DFT results

[r2SCAN+rVV10] Mo(CO)6 adsorbed on Si(100)-(2×1), with one F on each dimer atom, coverage 0.85 per nm², intact: adsorption-induced deformation energy of the surface = 0.01 eV, E_def(adsorbate) = 0.04 eV, interaction energy of the deformed adsorbate and surface = -0.68 eV, adsorption energy contribution from nonlocal vdW correlation = -0.42 eV
[r2SCAN+rVV10] Hf(NMe2)4 adsorbed on bare Ru(10-10), coverage 1.09 per nm², intact: adsorption-induced deformation energy of the surface = 0.29 eV, E_def(adsorbate) = 2.47 eV, interaction energy of the deformed adsorbate and surface = -7.47 eV, adsorption energy contribution from nonlocal vdW correlation = -1.52 eV
[r2SCAN+rVV10] Ge(100)-(2×1) with one H on each dimer atom and adsorbed NO, adsorbed without dissociation, 0.78/nm² (remark: at best metastable, as a reacted form is lower in r2SCAN+rVV10): adsorption-induced deformation energy of the surface = 0.00 eV, E_def(adsorbate) = 0.00 eV, interaction energy of the deformed adsorbate and surface = -0.23 eV, adsorption energy contribution from nonlocal vdW correlation = -0.13 eV, ΔZPE_ads = 0.02 eV, harmonic wavenumber of the highest-frequency adsorbate mode = 1854 cm⁻¹
[r2SCAN+rVV10] MeOH adsorbed on α-cristobalite SiO2(101) with 4.9 Si-H per nm², adsorbed without dissociation, 0.61/nm²: adsorption-induced deformation energy of the surface = 0.03 eV, E_def(adsorbate) = 0.00 eV, interaction energy of the deformed adsorbate and surface = -0.38 eV, adsorption energy contribution from nonlocal vdW correlation = -0.14 eV, ΔZPE_ads = 0.04 eV, harmonic wavenumber of the highest-frequency adsorbate mode = 3773 cm⁻¹
[r2SCAN+rVV10] Si2H6 adsorbed on fluorinated bixbyite In2O3(111), with 3.4 bridging F per nm², coverage 0.56 per nm², intact (remark: at best metastable, as a reacted form is lower in r2SCAN+rVV10; a bond of the surface opens): adsorption-induced deformation energy of the surface = 0.62 eV, E_def(adsorbate) = 0.75 eV, interaction energy of the deformed adsorbate and surface = -2.15 eV, adsorption energy contribution from nonlocal vdW correlation = -0.34 eV
[r2SCAN+rVV10] HfCp(NMe2)3 adsorbed on bare wurtzite ZnO(10-10), coverage 0.54 per nm², intact (remark: partly dissociated, with a bond stretched by over 18%): adsorption-induced deformation energy of the surface = 1.22 eV, E_def(adsorbate) = 3.32 eV, interaction energy of the deformed adsorbate and surface = -7.56 eV, adsorption energy contribution from nonlocal vdW correlation = -0.98 eV
[r2SCAN+rVV10] trisilylamine adsorbed on a free monolayer of WS2, adsorbed without dissociation, 0.72/nm²: adsorption-induced deformation energy of the surface = 0.00 eV, E_def(adsorbate) = 0.05 eV, interaction energy of the deformed adsorbate and surface = -0.50 eV, adsorption energy contribution from nonlocal vdW correlation = -0.38 eV
[r2SCAN+rVV10] GaMe3 adsorbed on β-Si3N4(0001) with 6.0 Cl and 6.0 NH per nm², adsorbed without dissociation, 0.67/nm² (remark: at best metastable, as a reacted form is lower in r2SCAN+rVV10): adsorption-induced deformation energy of the surface = 0.00 eV, E_def(adsorbate) = 0.00 eV, interaction energy of the deformed adsorbate and surface = -0.37 eV, adsorption energy contribution from nonlocal vdW correlation = -0.25 eV
[r2SCAN+rVV10] MeOH adsorbed on GaN(10-10), with one OH on each top Ga and one H on each top N, adsorbed without dissociation, 1.01/nm²: adsorption-induced deformation energy of the surface = 0.15 eV, E_def(adsorbate) = 0.02 eV, interaction energy of the deformed adsorbate and surface = -0.93 eV, adsorption energy contribution from nonlocal vdW correlation = -0.17 eV, ΔZPE_ads = 0.06 eV, harmonic wavenumber of the highest-frequency adsorbate mode = 3286 cm⁻¹
[r2SCAN+rVV10] tricarbonyl(1,3-cyclohexadiene)ruthenium adsorbed on bare Cu(111), adsorbed without dissociation, 1.14/nm² (remark: partly dissociated, with a bond stretched by over 18%; at best metastable, as a reacted form is lower in r2SCAN+rVV10): adsorption-induced deformation energy of the surface = 0.28 eV, E_def(adsorbate) = 2.86 eV, interaction energy of the deformed adsorbate and surface = -4.56 eV
[r2SCAN+rVV10] SiH2(NEt2)2 adsorbed on 4H-SiC(0001), with one H on each top Si atom, adsorbed without dissociation, 0.64/nm²: adsorption-induced deformation energy of the surface = 0.00 eV, E_def(adsorbate) = 0.01 eV, interaction energy of the deformed adsorbate and surface = -0.50 eV, adsorption energy contribution from nonlocal vdW correlation = -0.43 eV
[r2SCAN+rVV10] RuO₄ adsorbed on the clean Al(111) surface, adsorbed without dissociation, 0.91/nm² (remark: at best metastable, as a reacted form is lower in r2SCAN+rVV10): adsorption-induced deformation energy of the surface = 0.26 eV, E_def(adsorbate) = 2.98 eV, interaction energy of the deformed adsorbate and surface = -8.55 eV, adsorption energy contribution from nonlocal vdW correlation = -0.25 eV, ΔZPE_ads = -0.02 eV, harmonic wavenumber of the highest-frequency adsorbate mode = 982 cm⁻¹
[r2SCAN+rVV10] TaCl₅ on the fluorinated rutile TiO₂(110) surface carrying 5.2 terminal and 5.2 bridging F atoms per nm², adsorbed without dissociation, 0.87/nm² (remark: the surface is metastable, as it has a lower form): adsorption-induced deformation energy of the surface = 0.21 eV, E_def(adsorbate) = 0.32 eV, interaction energy of the deformed adsorbate and surface = -1.27 eV, adsorption energy contribution from nonlocal vdW correlation = -0.50 eV, ΔZPE_ads = 0.02 eV, harmonic wavenumber of the highest-frequency adsorbate mode = 411 cm⁻¹
[r2SCAN+rVV10] NH₂ adsorption complex on hydroxylated α-Al₂O₃(11̄02) (4.1 terminal OH/nm², 4.1 bridging OH/nm²), adsorbed without dissociation, 0.82/nm²: adsorption-induced deformation energy of the surface = 0.40 eV, E_def(adsorbate) = 0.06 eV, interaction energy of the deformed adsorbate and surface = -2.24 eV, adsorption energy contribution from nonlocal vdW correlation = -0.16 eV, ΔZPE_ads = 0.16 eV, harmonic wavenumber of the highest-frequency adsorbate mode = 3584 cm⁻¹
[r2SCAN+rVV10] SiHMe3 adsorbed on bare Ni(111), adsorbed without dissociation, 1.20/nm² (remark: at best metastable, as a reacted form is lower in r2SCAN+rVV10): adsorption-induced deformation energy of the surface = 0.00 eV, E_def(adsorbate) = 0.01 eV, interaction energy of the deformed adsorbate and surface = -0.50 eV, adsorption energy contribution from nonlocal vdW correlation = -0.36 eV
[r2SCAN+rVV10] GaEt3 adsorbed on fluorinated monoclinic ZrO2(-111), with 18.0 F per nm², adsorbed without dissociation, 0.75/nm² (remark: the surface is metastable, as it has a lower form): adsorption-induced deformation energy of the surface = 0.14 eV, E_def(adsorbate) = 0.11 eV, interaction energy of the deformed adsorbate and surface = -1.01 eV, adsorption energy contribution from nonlocal vdW correlation = -0.51 eV
[r2SCAN+rVV10] trisilylamine adsorbed on bare bixbyite Y2O3(111), adsorbed without dissociation, 0.52/nm² (remark: at best metastable, as a reacted form is lower in r2SCAN+rVV10): adsorption-induced deformation energy of the surface = 0.79 eV, E_def(adsorbate) = 2.55 eV, interaction energy of the deformed adsorbate and surface = -5.38 eV, adsorption energy contribution from nonlocal vdW correlation = -0.50 eV
[r2SCAN+rVV10] SiMe3(NMe2) adsorbed on fluorinated hexagonal La2O3(0001), with 15.0 F per nm², coverage 0.83 per nm², intact (remark: one of several forms of this termination; the surface is metastable, as it has a lower form): adsorption-induced deformation energy of the surface = 0.14 eV, E_def(adsorbate) = 0.19 eV, interaction energy of the deformed adsorbate and surface = -1.52 eV, adsorption energy contribution from nonlocal vdW correlation = -0.48 eV
[r2SCAN+rVV10] Me3SiNMe2/Nb(110) (clean surface), adsorbed without dissociation, 0.81/nm²: adsorption-induced deformation energy of the surface = 0.28 eV, E_def(adsorbate) = 0.30 eV, interaction energy of the deformed adsorbate and surface = -1.73 eV, adsorption energy contribution from nonlocal vdW correlation = -0.63 eV
[r2SCAN+rVV10] O₂ on the bare, symmetric-dimer (2×1)-reconstructed diamond(100) surface, adsorbed without dissociation, 0.99/nm² (remark: at best metastable, as a reacted form is lower in r2SCAN+rVV10): adsorption-induced deformation energy of the surface = 0.22 eV, E_def(adsorbate) = 1.81 eV, interaction energy of the deformed adsorbate and surface = -4.68 eV, adsorption energy contribution from nonlocal vdW correlation = -0.17 eV, ΔZPE_ads = 0.10 eV, harmonic wavenumber of the highest-frequency adsorbate mode = 1141 cm⁻¹
[r2SCAN+rVV10] AlEt3 adsorbed on bare AlN(10-10), adsorbed without dissociation, 1.08/nm² (remark: partly dissociated, with a bond stretched by over 18%; at best metastable, as a reacted form is lower in r2SCAN+rVV10): adsorption-induced deformation energy of the surface = 0.64 eV, E_def(adsorbate) = 2.19 eV, interaction energy of the deformed adsorbate and surface = -6.34 eV, adsorption energy contribution from nonlocal vdW correlation = -0.67 eV
[r2SCAN+rVV10] TiCp(NMe2)3 adsorbed on bare C54-TiSi2(001), adsorbed without dissociation, 0.64/nm² (remark: partly dissociated, with a bond stretched by over 18%; the thin slab distorts; the surface is metastable, as it has a lower form; at best metastable, as a reacted form is lower in r2SCAN+rVV10; a bond of the surface opens): adsorption-induced deformation energy of the surface = 2.19 eV, E_def(adsorbate) = 4.18 eV, interaction energy of the deformed adsorbate and surface = -8.10 eV, adsorption energy contribution from nonlocal vdW correlation = -1.02 eV
[r2SCAN+rVV10] SiMe3(NMe2) adsorbed on GaAs(110), with one OH on each top Ga and one H on each top As, adsorbed without dissociation, 0.74/nm² (remark: the surface is metastable, as it has a lower form; at best metastable, as a reacted form is lower in r2SCAN+rVV10): adsorption-induced deformation energy of the surface = 0.07 eV, E_def(adsorbate) = 0.02 eV, interaction energy of the deformed adsorbate and surface = -0.84 eV, adsorption energy contribution from nonlocal vdW correlation = -0.36 eV
[r2SCAN+rVV10] ZrCp(NMe2)3 adsorbed on bare monoclinic HfO2(001), coverage 0.95 per nm², intact (remark: partly dissociated, with a bond stretched by over 18%; the surface is metastable, as it has a lower form; a bond of the surface opens): adsorption-induced deformation energy of the surface = 1.80 eV, E_def(adsorbate) = 3.44 eV, interaction energy of the deformed adsorbate and surface = -9.50 eV, adsorption energy contribution from nonlocal vdW correlation = -1.19 eV
[r2SCAN+rVV10] HfCp(NMe2)3 on the bare (111) face of Ir, adsorbed without dissociation, 0.98/nm² (remark: partly dissociated, with a bond stretched by over 18%): adsorption-induced deformation energy of the surface = 0.62 eV, E_def(adsorbate) = 8.31 eV, interaction energy of the deformed adsorbate and surface = -12.17 eV
[r2SCAN+rVV10] pyridine adsorbed on bare rutile GeO2(110), adsorbed without dissociation, 0.93/nm²: adsorption-induced deformation energy of the surface = 0.66 eV, E_def(adsorbate) = 0.04 eV, interaction energy of the deformed adsorbate and surface = -2.68 eV, adsorption energy contribution from nonlocal vdW correlation = -0.40 eV
[r2SCAN+rVV10] Si(OEt)4 adsorbed on Si0.5Ge0.5(100), with OH on each dimer's Si and H on its Ge, on alternate sides of the row, coverage 0.82 per nm², intact (remark: one random arrangement of the alloy): adsorption-induced deformation energy of the surface = 0.11 eV, E_def(adsorbate) = 0.16 eV, interaction energy of the deformed adsorbate and surface = -1.28 eV, adsorption energy contribution from nonlocal vdW correlation = -0.51 eV